DFT results

| crystal | case | theory | remark | IR intensity per cell with the field normal to the surface [km/mol] |
|---|---|---|---|---|
| α-cristobalite SiO2(101) slab bearing 4.9 single silanols (≡Si-OH) per square nanometer of surface | band of the symmetric Hf-Cl stretch of Cl bonded to Hf (one mode per cell) at the reacting site after the step Zn-O-H* + HfCl4 → Zn-O-HfCl3* + HCl (earlier: ZnMe2 binds at O-H and loses Me as CH4, then H2O replaces the grafted group's Me with OH, releasing CH4), 1.6 nm² cell | rev-vdW-DF2 | not checked against measurements; the product may have lower forms; less sure, as it couples to atoms that were held | 3.0 |
| otherwise clean Si(001)-(2×1) surface | band of the bend of GeH bonded to three Si (2 modes per cell) at the reacting site before the step H* + H* → H2(g) (at the two atoms of one dimer (Si-H and Ge-H)), 2.4 nm² cell | r²SCAN+rVV10 | not checked against measurements | 0.1 |
| (0001) face of beta-Si3N4 carrying 6.0 NH2 sites and 6.0 NH sites per nm² | band of the Ru-C stretch of CH bonded to two C and Ru (mixed with the Ru-C stretch of C bonded to three C and Ru; one mode per cell) at the reacting site after the step N-H* + Ru(EtCp)(dmpd) → N-Ru(EtCp)* + Hdmpd (dmpd = 2,4-dimethylpentadienyl), 1.5 nm² cell | rev-vdW-DF2 | not checked against measurements; the product may have lower forms; less sure, as it couples to atoms that were held | 0.7 |
| amorphous HfO2 with 6.7 OH/nm² | band of the bend of OH bonded to two Hf (the 4th highest in wavenumber of 4 such; one mode per cell) at the reacting site after the step O-H* + MoO2Cl2 → O-MoO2Cl* + HCl, 1.2 nm² cell | DFT-PBEsol | not checked against measurements; one small patch, and a learned potential made the glass; the product may have lower forms | 4.8 |
| amorphous InGaZnO4 with 6.9 OH/nm² | band of the Ga-O stretch of O bonded to two Ga and two Zn (one mode per cell) at the reacting site before the step O-H* + O-ZnEt* → (O)2Zn* + C2H6 (earlier: ZnEt2 binds at O-H and loses Et as C2H6), 1.2 nm² cell | DFT-PBEsol | not checked against measurements; one small patch, and a learned potential made the glass; less sure, as it couples to atoms that were held | 6.2 |